Computed values

PW91 run on CdZn₅S₃Se₃ in Cm, +3% biaxial strain parallel to (100), zero out-of-plane strain finished: mean electron mass = 0.13 m_e
PBE+D3 run on InGaS₂ in R3m finished: mean electron mass = 0.16 m_e
rVV10 run on HgAlO₂ in R3̄m, under 8 GPa finished: density of states within about 0.2 eV of the Fermi level = 0.325 states/eV per atom, mean Fermi velocity = 3.922 10⁵ m/s
PET-OMat-S (machine-learned potential) run on InY₂AlN₄ in P3m1 finished: elastic constant C44 = 30.80 GPa
PBEsol run on ScGe₂SbTe₅ in P3m1 finished: mean electron mass = 0.42 m_e
PBE run on SnFeGe in Ima2, antiferromagnetic order between adjacent (110) planes finished: density of states within about 0.4 eV of the Fermi level = 0.837 states/eV per atom, largest spin moment on one atom = 1.314 μB
PBE run on Cr₂ZrTiN₄ in Pmm2 (remark: doubtful: it includes the strain energy of another functional's geometry) finished: energy of formation = -1.31 eV/atom
r2SCAN run on Hg₃BN₃ in P4/mmm finished: density of states within about 0.2 eV of the Fermi level = 0.175 states/eV per atom
LDA run on VPbSSe₃ in P3m1 finished: calculated band gap = 0.00 eV
PBE run on antifluorite Mg2Ge in Fm-3m finished: lowest optical phonon at the zone centre (negative if imaginary) = 209.2 cm⁻¹
MACE-MPA-0 (machine-learned potential) run on Bi₂AlFeO₆ in R3 (remark: not the ground state) finished: lowest optical phonon at the zone centre (negative if imaginary) = 76.99 cm⁻¹
PBE run on K₄ZnAsP in R3m, [112̄0] axis strained uniaxially by -1.5% finished: mean electron mass = 0.27 m_e
PET-OMAD-S (machine-learned potential) run on Cd4SSeTe2 in R3m finished: lowest optical phonon at the zone centre (negative if imaginary) = 24.96 cm⁻¹
B3LYP run on cubic perovskite GeTiO₃ finished: calculated smallest direct gap = 3.683 eV
TPSS run on Mn₆InGaC₂ in P4/mmm, under biaxial strain of +3% in the (001) plane finished: density of states within about 0.2 eV of the Fermi level = 0.876 states/eV per atom, spin polarisation near the Fermi level = -29.09 %, largest spin moment on one atom = 2.552 μB
PBE run on Ge3Si5 in Pm, -0.8% uniaxial strain along [100] finished: energy relative to the unstrained cell = 0.609 meV/atom, uniaxial stress, positive in tension = -1.157 GPa
LDA run on SnTiS₂Se₂ in P3m1, under biaxial strain of +1% in the (0001) plane finished: energy relative to the unstrained cell = 1.847 meV/atom, mean in-plane stress, positive in tension = 1.235 GPa
WC run on ScTaN₂ in P6₃/mmc finished: density of states within about 0.2 eV of the Fermi level = 0.017 states/eV per atom
SevenNet-0 (machine-learned potential) run on Ba₄ZrSnO₈ in C2/m finished: volume = 17.3 Å³/atom
r2SCAN run on InH₂F in P4/mmm finished: energy of formation = -0.73 eV/atom
PBEsol run on Y₂Ni₃AsCl in R3m finished: energy of formation = -0.63 eV/atom
PBE+U run on calcite-type chromium borate finished: energy of formation = -2.62 eV/atom
PBE run on In₂ScAlO₄ in P3̄m1 finished: bulk modulus = 125 GPa
PBE+D3(BJ) run on AuInTe₂ in P6̄m2, at the lattice parameters of AuGaTe₂ (remark: doubtful: the cells may differ in a second way, such as a distortion that only some of them made, so their differences needn't come from the stated change) finished: mean distance to the nearest neighbour = 2.750 Å, mean distance from the In site to its first shell of neighbours = 2.844 Å
PBEsol run on Ta₃Ge in Pm3̄m finished: volume = 16.8 Å³/atom
LDA run on TiRe in Cmmm finished: density = 13.41 g/cm³, mean distance to the nearest neighbour = 2.607 Å, lattice constant a = 3.049 Å, lattice constant b = 4.494 Å, lattice constant c = 4.231 Å, mean distance from the Re site to its 8 nearest neighbours = 2.661 Å
PBEsol run on OsRuAl₄ in C2/m, [010]–[100] shear strain: +2.4% finished: mean distance to the nearest neighbour = 2.567 Å, shortest distance from Os to its first shell of neighbours = 2.576 Å, longest distance from Os to its first shell of neighbours = 3.141 Å
MACE-MPA-0 (machine-learned potential) run on Pb2HfZrO6 in Fm-3m finished: lowest optical phonon at the zone centre (negative if imaginary) = -167.5 cm⁻¹
PBE run on zinc blende SnGe finished: shear modulus (Hill average) = 29.32 GPa, Young's modulus (Hill average) = 72.62 GPa, elastic constant C11 = 74.53 GPa, elastic constant C12 = 32.16 GPa, elastic constant C44 = 36.45 GPa
LDA run on SnWO₅ in Pmn2₁ finished: energy of formation = -2.14 eV/atom
PET-MAD-S 1.6+D3(BJ) (machine-learned potential) run on In₈Te₃Se₃S₂ in P3m1 finished: volume = 30.8 Å³/atom
r2SCAN run on ZrWC in P3m1, under biaxial strain of -2.25% in the (112̄0) plane finished: volume = 14.0 Å³/atom